Computed values

## Cl atom adsorbed on an otherwise clean α-Al2O3(1-102) slab, θ = 0.82 nm⁻²
ωB97M-V//r2SCAN+rVV10 results
remark: not checked against measurements
E_ads (negative for stable adsorption): -1.05 eV
adsorption energy referenced to half a gas-phase Cl2 molecule: 0.20 eV

## atomic Cl adsorbed on hydroxylated rutile SnO2(110), with 4.7 terminal OH and 4.7 bridging OH per nm², coverage 0.78 per nm²
RPBE-D3//r2SCAN+rVV10 results
remark: not checked against measurements; depends on the slab's thickness
E_ads (negative for stable adsorption): -0.62 eV
adsorption energy referenced to half a gas-phase Cl2 molecule: 0.68 eV

## SiH3 adsorbed on α-quartz SiO2(0001) with 9.7 geminal silanols per nm², coverage 0.70 per nm², intact
rev-vdW-DF2//r2SCAN+rVV10 results
remark: the same calculation in r2SCAN+rVV10 missed its lab check
E_ads (negative for stable adsorption): -0.16 eV

## trimethyl(pyrrolidino)silane adsorbed on hydroxylated monoclinic ZrO2(-111), with 4.5 bridging OH per nm², coverage 0.75 per nm², intact
HSE06-D3//r2SCAN+rVV10 results
remark: not checked against measurements
E_ads (negative for stable adsorption): -1.21 eV

## SiBr2I2 adsorbed on the Si-terminated NbSi2(10-12) surface
r2SCAN+rVV10//rev-vdW-DF2 results
remark: the same calculation in rev-vdW-DF2 missed its lab check
adsorption energy (negative values indicate binding): -0.74 eV
E_form using HBr, SiH4, HI and H2 gases as references: -3.67 eV

## EtCpH* on Ru(0001), EtCpH: 1-ethylcyclopentadiene
r2SCAN+rVV10//rev-vdW-DF2 results
remark: the same calculation in rev-vdW-DF2 missed its lab check
adsorption energy (negative values indicate binding): -2.86 eV
ΔE_form (ref. CH4(g) and H2(g)): 5.16 eV

## CH3C(CH2)CH3/TiN(100) with mixed N/Ti termination
r2SCAN+rVV10//rev-vdW-DF2 results
remark: the same calculation in rev-vdW-DF2 missed its lab check
adsorption energy (negative values indicate binding): -0.79 eV
ΔE_form (ref. CH4(g) and H2(g)): 2.91 eV

## hydrogen adatom on a free-standing MoSe2 monolayer, θ = 0.66 nm⁻²
HSE06-D3//r2SCAN+rVV10 results
remark: not checked against measurements
E_ads (negative for stable adsorption): -1.10 eV
adsorption energy referenced to half a gas-phase H2 molecule: 1.17 eV